{"formula": "TMS-functionalized SiO2(101) (α-cristobalite, 2.4 OTMS and 2.4 OH per nm²)", "case": "band of the Si-O stretch of OH bonded to Si (mixed with the motion of the slab's own bonds; 4 modes per cell), cell area 1.6 nm²", "xc": "rev-vdW-DF2", "remark": "not checked against measurements; one of several forms of this termination", "out-of-plane IR intensity per cell [km/mol]": 27}
{"formula": "H/Si(001)-(2×1) (fully covered apart from the reacting sites)", "case": "band of the antisymmetric deformation of GeH3 bonded to Si (one mode per cell) at the reacting site after the step Ge2H6(g) → GeH3* + GeH3* (at neighbouring atoms of two dimers in one row (bare Si and bare Ge)), cell area 2.4 nm²", "xc": "PBEsol", "remark": "not checked against measurements; the product may have lower forms; rough, from few k-points", "per-cell infrared absorption intensity summed over x and y in the surface plane [km/mol]": 78}